Computed values

BiSbSeTe2 [C2/m, monoclinic], isolated sheet, 2-layer
functional: HSE06@PBE
valence band maximum below the vacuum level: 4.99 eV